Simulation summary

Crystal, Functional, Remark, Result
the gas-phase reaction [Ti(NEtMe)4]2 → 2 Ti(NEtMe)4, r²SCAN-D4//PBE0-D3(BJ), not checked against measurements; the dimer is a loose pair, enthalpy of dissociation at 298 K 30.8 kJ/mol
gas-phase reaction [Li(OtBu)]2 → 2 Li(OtBu), PBE0-D3(BJ), not checked against measurements, enthalpy of dissociation at 298 K 244.0 kJ/mol; reaction entropy at 298 K and 1 bar 140 J/(mol K)
gas-phase reaction [Zn(SMe)2]2 → 2 Zn(SMe)2, CCSD(T)//PBE0-D3(BJ), not checked against measurements, enthalpy of dissociation at 298 K 137.7 kJ/mol
gas-phase reaction [B(iPr)3]2 → 2 B(iPr)3, r²SCAN-D4//PBE0-D3(BJ), not checked against measurements; the dimer is a loose pair, enthalpy of dissociation at 298 K 12.8 kJ/mol
gas-phase reaction [SnCl2]2 → 2 SnCl2, r²SCAN-D4//PBE0-D3(BJ), -, enthalpy of dissociation at 298 K 109.3 kJ/mol
the gas-phase reaction Mo2Cl8 → 2 MoCl4, PBE0-D3(BJ), not checked against measurements; a ground state's spin is unsure, ΔH_diss(298 K) 47.8 kJ/mol; reaction entropy at 298 K and 1 bar 170 J/(mol K)
gas-phase reaction Al3H3(CH3)6 → 3 AlH(CH3)2, ωB97M(2)//PBE0-D3(BJ), not checked against measurements, ΔH_diss(298 K) 237.5 kJ/mol
gas-phase reaction [ZnCl(OAc)]2 → 2 ZnCl(OAc), CCSD(T)//PBE0-D3(BJ), not checked against measurements, enthalpy of dissociation at 298 K 115.1 kJ/mol
gas-phase reaction [Hf(SiH3)4]2 → 2 Hf(SiH3)4, r²SCAN-D4//PBE0-D3(BJ), not checked against measurements, enthalpy of dissociation at 298 K 476.0 kJ/mol
gas-phase reaction [SrCl2]2 → 2 SrCl2, CCSD(T)//PBE0-D3(BJ), not checked against measurements, enthalpy of dissociation at 298 K 249.7 kJ/mol
gas-phase reaction [Mg(OMe)2]2 → 2 Mg(OMe)2, PBE0-D3(BJ), not checked against measurements, enthalpy of dissociation at 298 K 277.5 kJ/mol; reaction entropy at 298 K and 1 bar 129 J/(mol K)
the gas-phase reaction [In(vinyl)Cl2]2 → 2 In(vinyl)Cl2, ωB97M-V//PBE0-D3(BJ), not checked against measurements, "enthalpy of dissociation at 298 K 125.2 kJ/mol; ΔG (298 K, 1 bar) 72 kJ/mol; ΔG (500 K, 1 bar) 34 kJ/mol; ΔG (700 K, 1 bar) -5 kJ/mol"